Simulation summary

crystal; case; method; remark; change in adsorption energy from the clean surface (positive if weaker) [eV]
NH2 adsorbed on Ru(10-15) precovered with 2.4 Me-amd per nm²; 1.69 nm² cell, Me-amd: N,N'-dimethylacetamidinate; optB88-vdW//rev-vdW-DF2; "the same calculation in rev-vdW-DF2 missed its lab check on clean surfaces; the clean surface's cell may differ in width"; 0.49
CH3CH(CH3)OH on Mo(110) with 1.7 preadsorbed C6H6 per nm²; 1.75 nm² cell; RPBE//rev-vdW-DF2; "the same calculation in rev-vdW-DF2 missed its lab check on clean surfaces; the clean surface's cell may differ in width"; 0.38
HCOOH adsorbed on Rh(211) precovered with 1.7 (EtCp) per nm²; 1.78 nm² cell; optB88-vdW//rev-vdW-DF2; "the same calculation in rev-vdW-DF2 missed its lab check on clean surfaces; the clean surface's cell may differ in width"; -0.03